DFT results

Formula & System & Theory & Remark & Ru 3d5/2 core-electron binding energy (CEBE) from E$_F$ on a scale anchored to one measured line [eV] & Ru 3d5/2 chemical shift referenced to the substrate's own Ru 3d5/2 line [eV] & Ru 3d5/2 CLS in the initial-state approximation, relative to the substrate peak [eV] & Final-state relaxation term in BE(Ru 3d5/2) − BE(substrate Ru 3d5/2) [eV] \\
\hline
Ru(0001)-(2×2) with 0.25 ML of O in hcp sites & surface Ru atom (bonded to H and 9 Ru; 1.2 Å below the adsorbate-free surface's top heavy atom; one of 2 alike) beside intact adsorbed SiMe3(NHSiMe3), 0.99 nm⁻² coverage & r²SCAN ΔSCF on r²SCAN+rVV10 geometries & its lab check passed, but had no case like this & 279.57 & -0.42 & -0.39 & -0.03 \\